Q: What does r2SCAN give for InVO4 (space group I4_1/a) (shear strain of +1.5% between the [100] and [001] directions)?
A: The total energy per atom referenced to zero strain is 0.273 meV atom⁻¹ and the σ_shear is 0.515 GPa.

Task: estimate the r2SCAN result for 36H-SiC (+4.5% strain applied along the [0001] axis).
Answer: total energy per atom referenced to zero strain 34.48 meV atom⁻¹ and uniaxial stress (tension positive) 22.95 GPa

Q: What does rev-vdW-DF2 give for α-Bi2Se3 (+0.5% strain applied along the [11-20] axis)?
A: The total energy per atom referenced to zero strain is 0.126 meV atom⁻¹ and the uniaxial stress (tension positive) is 0.290 GPa.

Task: estimate the MACE-MPA-0 (machine-learned potential) result for ordered In0.6Al0.4Sb0.6As0.4 (space group Cm) (biaxially strained by -2% in the (001) plane).
Answer: total energy per atom referenced to zero strain 5.441 meV atom⁻¹ and ⟨σ∥⟩ (tension positive) -1.437 GPa

Q: What does rigid-ion Morse (force field) give for triclinic CaGe2O5 (biaxially strained by +1% in the (010) plane) (remark: doubtful)?
A: The total energy per atom referenced to zero strain is 2.119 meV atom⁻¹ and the ⟨σ∥⟩ (tension positive) is 2.846 GPa.

Task: estimate the r2SCAN result for willemite-II Si3N4 (space group I-43d) ((001) in-plane biaxial strain of +1.5%, no out-of-plane cell relaxation).
Answer: total energy per atom referenced to zero strain 7.486 meV atom⁻¹ and ⟨σ∥⟩ (tension positive) 8.744 GPa

Q: What does SevenNet-l3i5 (machine-learned potential) give for Y6C2N (space group C2/m) ((010) in-plane biaxial strain of +3%, no out-of-plane cell relaxation)?
A: The total energy per atom referenced to zero strain is 19.38 meV atom⁻¹ and the ⟨σ∥⟩ (tension positive) is 4.287 GPa.

Q: What does PET-MAD-S 1.6+D3(BJ) (machine-learned potential) give for RuIn3 (space group P4_2/mnm) (biaxially strained by -1.5% in the (110) plane)?
A: The total energy per atom referenced to zero strain is 6.147 meV atom⁻¹ and the ⟨σ∥⟩ (tension positive) is -3.126 GPa.

Task: estimate the r2SCAN result for stannite Cu2ZnSiTe4 (biaxially strained by +1.5% in the (110) plane).
Answer: total energy per atom referenced to zero strain 3.970 meV atom⁻¹ and ⟨σ∥⟩ (tension positive) 1.611 GPa

Q: What does MACE-MPA-0 (machine-learned potential) give for MoRh2Pt (space group Pmm2) (+2.25% strain applied along the [010] axis)?
A: The total energy per atom referenced to zero strain is 7.721 meV atom⁻¹ and the uniaxial stress (tension positive) is 7.437 GPa.

Task: estimate the MACE-MPA-0 (machine-learned potential) result for Zn3SeTe2 (space group C222) (biaxially strained by +1.5% in the (001) plane).
Answer: total energy per atom referenced to zero strain 2.402 meV atom⁻¹ and ⟨σ∥⟩ (tension positive) 1.018 GPa

Q: What does PET-MAD-S 1.6 (machine-learned potential) give for ZnGaAsS (space group R3m) (-1.6% biaxial strain in the (0001) plane)?
A: The total energy per atom referenced to zero strain is 5.299 meV atom⁻¹ and the ⟨σ∥⟩ (tension positive) is -2.518 GPa.